Compound  Space group  Functional  Remark  E_surf [J m-2]
Ge₇SbO₁₅F(1̄11) slab  P1  r2SCAN  may be polar  0.82